Simulation summary

Rb2HOCl [P21/m], (010) surface, 6.6 Å film by LDA → EA 1.11 eV
Hf$_{5}$Si$_{3}$ [P$\bar{3}$1m, trigonal], substitutional Ba impurity at the Hf site (Ba$_{\mathrm{Hf}}$) (15-fold site), on 1 of 30 sublattice sites by HSE06 → substitutional energy 4.06 eV
NbS$_{8}$TaW$_{2}$ [P$\bar{6}$m2, hexagonal], substitutional Cl impurity at the S site (Cl$_{\mathrm{S}}$) (site 2 of 4), on 1 of 24 sublattice sites by r2SCAN+D3(BJ) → a-axis length 3.246 angstrom, c-axis lattice parameter 24.33 angstrom, mean dopant-site bond length (CN = 3) 2.509 angstrom, change in average atomic volume -0.829 %
Au2Ag3Zn6 [C2/m] by HSE06 (remark: doubtful: it includes the strain energy of another functional's geometry) → ΔH$_{f}$ -0.04 eV atom⁻¹
F$_{6}$Li$_{2}$Sn(001) [P4$_{2}$/mnm, tetragonal], d$_{slab}$ = 13.8 Å by HSE06 → E$_{vac}$ − E$_{VBM}$ 10.38 eV
Au$_{2}$PdSn$_{2}$ [C2/c, monoclinic], neutral Sn on the Pd site (Sn$_{\mathrm{Pd}}$), 30-atom supercell, referenced to the pure elements by r²SCAN → E$_{form}$ 1.31 eV
BiLaY(001) [I4/mmm, tetragonal], d$_{slab}$ = 8.9 Å by SevenNet-0 (machine-learned potential) → specific surface energy 0.53 J/m2
Al$_{4}$GaN$_{5}$(110) [I4/m, tetragonal], d$_{slab}$ = 4.6 Å by r2SCAN+D4 → specific surface energy 2.95 J/m2
Mg4La2RhAg [Amm2], Y substituting for La (13-fold site), 1 in 8 by BLYP (remark: doubtful: it includes the strain energy of another functional's geometry) → substitutional energy 0.07 eV
LiNbO3-type O$_{3}$SnZn, substitutional Nb impurity at the Zn site (Nb$_{\mathrm{Zn}}$), on 1 of 8 sublattice sites by HSE06 → calculated largest energy gap near the Fermi level 1.793 eV, calculated energy gap between occupied and unoccupied states 0.000 eV [lab value: undoped O3SnZn (R3c): band gap = 3.4 eV]
BaCuMnSe$_{3}$(110) [Cmcm, orthorhombic], d$_{slab}$ = 11.4 Å by HSE06 → magnetic moment 0.67 Bohr magnetons per atom
Cu$_{3}$Ge$_{5}$K$_{2}$O$_{14}$ [P$\bar{1}$, triclinic], substitutional Ga impurity at the Ge site (Ga$_{\mathrm{Ge}}$) (site 3 of 3), on 1 of 5 sublattice sites by HSEsol → calculated energy gap between occupied and unoccupied states 1.153 eV, net μ$_{spin}$ per cell 2 Bohr magnetons, largest on-site spin moment 0.716 Bohr magnetons
Mg$_{3}$Sc$_{3}$Y(0001) [P6$_{3}$/m, hexagonal], d$_{slab}$ = 10.5 Å by r²SCAN → average distance from each atom to its closest neighbor 3.196 angstrom, film thickness (nucleus to nucleus) 8.155 angstrom, separation of the closest pair of atoms 3.155 angstrom
Cu2InSeS2 [Cc], (010) surface, 11.6 Å film by LDA (remark: doubtful: it includes the strain energy of another functional's geometry) → specific surface energy 0.73 J/m2
CoSnF6 [R-3] by HSE12 → calculated bandgap 4.49 eV
InIr$_{4}$Sc$_{5}$(110) [P4/mmm, tetragonal], d$_{slab}$ = 8.8 Å by LAK (remark: doubtful: it includes the strain energy of another functional's geometry) → specific surface energy 1.67 J/m2
ZrPdAg [P63/mmc], neutral Ag-on-Pd antisite, 36-atom cell by r²SCAN → near-Fermi-level density of states (DOS, window half-width ≈ 0.4 eV) 0.681 states/eV per atom
Zr3Ti5N8 [F222] by r2SCAN+rVV10 → near-Fermi-level density of states (DOS, window half-width ≈ 0.4 eV) 0.417 states/eV per atom
NbRuTa$_{2}$(110) [Fm$\bar{3}$m, cubic], d$_{slab}$ = 11.3 Å by HISS+SOC → near-Fermi-level density of states (DOS, window half-width ≈ 0.2 eV) 0.605 states/eV per atom
Al$_{4}$Pt$_{2}$Rh [R$\bar{3}$m, rhombohedral] by PBEsol (remark: without LO-TO splitting) → highest optical phonon frequency at Γ 357 cm-1
trirutile-type Bi$_{2}$MgO$_{6}$, substitutional P impurity at the O site (P$_{\mathrm{O}}$) (site 2 of 2), on 1 of 24 sublattice sites by r²SCAN → calculated energy gap between occupied and unoccupied states 0.000 eV
MgSc3Pd12 [P4/mmm], neutral Pd vacancy (site 4 of 5), 32-atom cell, from the pure elements by PET-OMat-S (machine-learned potential) → E$_{form}$ 1.54 eV
VMn2Co [Fm-3m], (110) surface, 6.0 Å film by MS-PBEl (remark: doubtful: it includes the strain energy of another functional's geometry) → specific surface energy 2.24 J/m2
TlAsTe2 [R3m], neutral Te-on-Tl antisite, 28-atom cell, from the pure elements by r2SCAN+SOC (remark: doubtful: it includes the strain energy of another functional's geometry) → E$_{form}$ 0.96 eV
Mo$_{3}$SSe$_{6}$TeV [Pm, monoclinic] by r2SCAN-L → calculated bandgap 0.00 eV
Co$_{2}$NiY$_{3}$(110) [P4/mmm, tetragonal], d$_{slab}$ = 9.4 Å by r2SCAN+rVV10 → specific surface energy 1.60 J/m2
TaIr5 [Cmmm] by HSE06 → near-Fermi-level density of states (DOS, window half-width ≈ 0.4 eV) 0.471 states/eV per atom
Mg3ZnSe4 [P-43m] by SOGGA → mean high-frequency relative permittivity 5.352, long-wavelength refractive index n$_{∞}$ averaged over polarisation directions 2.313, refractive index difference n$_{e}$ − n$_{o}$ 0.000
Sr8Ag [I4/mmm], (001) surface, 4.4 Å film by HISS (remark: doubtful) → near-Fermi-level density of states (DOS, window half-width ≈ 0.2 eV) 1.005 states/eV per atom
Br$_{6}$Hg$_{2}$NaRb(11$\bar{2}$0) [R$\bar{3}$, rhombohedral], d$_{slab}$ = 10.7 Å by HSE06 → calculated bandgap 3.80 eV
BaO$_{6}$PbTi$_{2}$ [Amm2, orthorhombic], neutral vacancy on the Ti sublattice (V$_{\mathrm{Ti}}$), 30 atoms per supercell by HSE06 (remark: doubtful) → calculated largest energy gap near the Fermi level 1.308 eV
RbScTe$_{2}$(11$\bar{2}$0) [R$\bar{3}$m, rhombohedral], d$_{slab}$ = 6.4 Å by LDA → calculated bandgap 0.76 eV